Formula & Symmetry & Case & Functional & Remark & Result \\
\hline
InGaAs2 & - & recoiling Ga atom, CuAu-ordered zinc blende structure, bonded to 4 As, 144-atom cell at 0 K, kicked along [-0.41 -1 -0.02], 41° from pointing at a bonded neighbour, on a line that passes 1.3 Å from the As atom 4.7 Å ahead, one trajectory after a recoil of 24.8 eV & DFT-r2SCAN & not checked against measurements & highest potential energy of any trajectory frame, referenced to the ideal crystal 18.51 eV \\
hydroxylated MgO(111), with 13.1 bridging OH per nm² & - & etch step *Mg + *OH + HCl(g) + H2O(g) → *Mg-Cl + H2O(g) + H2O(g) (HCl turning OH into H2O, with H2O as the proton's relay), 0.91 nm² cell & HSE06-D3(BJ)//r²SCAN+rVV10 & - & calculated Eg of the thin slab before reaction, surface states included 3.84 eV; energy of the highest occupied state of the initial slab, referenced to vacuum -4.51 eV; slab LUMO energy vs. vacuum before the reaction step -0.67 eV; calculated HOMO–LUMO gap of the thin slab after the step (including surface states, any gaseous product removed) 3.80 eV; highest occupied eigenvalue of the reacted slab, referenced to the vacuum level, with no gas-phase products present -5.51 eV; vacuum-aligned lowest unoccupied level of the product slab, free of gaseous products -1.71 eV \\
m-ZrO2 (space group P21/c) with substitutional Nb at 6.25% of cation sites and N at 3.12% of anion sites & - & no applied stress, one SQS realization with cell contents Zr30Nb2O62N2 & HSE06 on r²SCAN+rVV10 geometries & not checked against measurements & highest occupied state relative to that of the ferroelectric Pca2_1 phase (anion alignment) -0.04 eV; E_CBM − E_CBM(polar Pca21 phase), aligned at the anions -0.11 eV \\
bare α-Al2O3(0001) & - & surface Al atom (bonded to 3 O, and to O of the adsorbate; 0.3 Å above the adsorbate-free surface's top heavy atom; one of 3 alike) beside intact adsorbed Ti(OMe)4, coverage 0.73 per nm² & HSE06 ΔSCF on r²SCAN+rVV10 geometries & its lab check passed, but had no case like this; its calibration, in a metal, may not carry over & Al 2p3/2 binding energy (referenced to the vacuum level of the adsorbate-free surface, calibrated to one measured line) 78.50 eV \\
zinc-blende GaAs & - & beryllium–vacancy defect pair (Be_Ga–V_As), charge -1, spin 1/2, about Cs symmetry, nucleus: Ga with 4 As at 2.45 to 2.46 Å, 4.14 Å from the atom with the most spin & PBEsol on HSE06 geometries & this charge is never the stable one & atomic spin population (Voronoi partitioning) 0.025 electrons \\
pristine W(110) surface & - & reaction F* + SiMe3* → SiMe3F (ligand's removal by a reducing agent's fragment; following SiMe3F → SiMe3* + F*; the grafted Si is bonded to three W of the surface), 1.13 nm² slab cell & rev-vdW-DF2//r²SCAN+rVV10 & not checked against measurements; other bonds change too & reverse barrier from the adsorbed products 0.65 eV \\
In-Zn-O in the amorphous phase (In:Zn at. ratio 1:1) & - & O atom (neighbours Zn at 2.03 Å (which has 4 O), In at 2.12 Å (6 O), In at 2.12 Å (5 O), In at 2.54 Å (5 O)), no defects, quench #5, broadening = 1 eV, energy calibrated to expt. ZnO peak & r²SCAN with half a core hole & not checked against measurements; a learned potential made the glass & oxygen K-edge photoabsorption cross section at peak 1 of 3 0.98 Mb; cross section at the 2nd of 3 maxima in the O K-edge NEXAFS 0.94 Mb; peak absorption cross section σ_peak at the oxygen K edge (3rd peak out of 3) 0.55 Mb \\
HF-dosed α-quartz SiO2(0001) (9.7 geminal silanols nm⁻², 2.8 HF nm⁻²) & - & one impact of a neutral 25 eV Ar atom, θ = 0°, aim point 0.1 Å from the topmost Si atom, impact parameters 1.57 Å to H at 1.6 Å above the top and 1.78 Å to O at 1.6 Å above the top, T = 0 K, depth positive below the host's topmost atom and negative above & r²SCAN molecular dynamics & one trajectory, not a mean & projectile–nearest-atom separation at 1.2 fs 3.23 Å; projectile–nearest-atom separation at 7.1 fs 2.69 Å; projectile–nearest-atom separation at 13 fs 2.22 Å; projectile–nearest-atom separation at 19 fs 1.95 Å; projectile–nearest-atom separation at 25.2 fs 2.04 Å; projectile–nearest-atom separation at 31.6 fs 1.95 Å \\
niobium nitride (Nb4N3) & I4/mmm, tetragonal & calcium diffusion by exchange with a vacancy, substitutional on the Nb site, paired with V_Nb & RPBE on r²SCAN geometries & not checked against measurements; activation energies built on it missed their lab check & migration energy in the (001) plane 3.29 eV; upper bound on the migration barrier for three-dimensional diffusion 4.34 eV; energy of the highest solute–vacancy exchange transition state above the lowest-energy solute–vacancy pair 3.02 eV \\
amorphous SiO2 between TiN(001) electrodes with 1.7 more O per nm² & - & N atom (bonded to 6 Ti at 2.06 to 2.19 Å; 2.0 Å from the defect's centre; 4.2 Å into the electrode from the electrode's other outer plane) at interstitial H (3.2 Å into the electrode from the electrode's outer plane) in a stack & r²SCAN ΔSCF & atoms' shifts narrowly missed their lab check; one small model of the interface & ΔEB(N 1s) relative to the same atom in the defect-free system -0.17 eV \\
the reactant complex of the gas-phase protolysis Ti(OH)2I2 + H2O → Ti(OH)3I + HI & - & singlet & ωB97X-D3(BJ) & - & H–I separation for the bond created by the reaction 2.75 Å; H-I Mayer bond order (bond formed by the reaction) 0.04 \\
nickel silicide (NiSi2) & Fm-3m, cubic & dissolved Li, chemical potentials bounded by the elemental phases or spontaneous vacancy formation, competing compounds not considered & PBEsol on r²SCAN geometries & not checked against measurements & activation energy for interstitial diffusion at equilibrium under Ni-rich conditions, referenced to the most stable site 4.24 eV; activation energy for interstitial diffusion at equilibrium under Si-rich conditions, referenced to the most stable site 3.56 eV \\